Simulation summary

Q: What does PBE give for Fe$_2$YC$_2$ (space group Fddd)?
A: The atomic volume is 11.2 A^3/atom.

Task: estimate the r2SCAN result for NbPb$_2$YO$_6$ (space group P4/mmm) (at the lattice parameters of ScPb$_2$NbO$_6$) (remark: doubtful).
Answer: electron effective mass m* 0.48 m_0

Task: estimate the PBE result for V$_4$C (space group Pm$\bar{3}$m).
Answer: atomic volume 12.6 A^3/atom

Task: estimate the PBE result for Mo (space group Im-3m) (at 5 GPa).
Answer: cell length a 3.140 angstrom, density ρ 10.30 g/cc, mean nearest-neighbour distance 2.719 angstrom, shortest Mo–neighbor distance in the first coordination shell 2.719 angstrom, maximum distance from Mo to its first-shell neighbors 2.719 angstrom and volume change -1.845 %
Experimentally, Mo (Im-3m) at ambient pressure has a = 3.15 Å. Experimentally, Mo (bcc, Im-3m) at ambient pressure has a density of 10.28 g/cm³ (293 K).

Q: What does HSE06 give for NbTaC (space group P$\bar{3}$m1) (+1.5% (11$\bar{2}$0) biaxial strain) (remark: doubtful: the step to a band edge, which was taken from another method's bands, may not hold here)?
A: The computed E$_g$ is 0.00 eV.

Q: What does LDA give for Ga$_3$BP$_4$ (space group R3m)?
A: The computed E$_g$ is 0.77 eV.

Task: estimate the HSE06@PBE result for rock salt AgCl (space group Fm$\bar{3}$m) (under uniaxial strain of +1.5% in the [110] direction, other dimensions fixed).
Answer: computed E$_g$^dir 4.622 eV
Measurements on unstrained AgCl (Fm-3m) find a smallest direct gap of 5.15 eV.

Q: What does PBE+U give for Fe$_3$MnCa$_6$O$_{12}$ (space group C2)?
A: The cell length a is 8.981 angstrom, the b is 9.352 angstrom, the lattice parameter c is 6.422 angstrom and the β (conventional cell) is 93.30 degrees.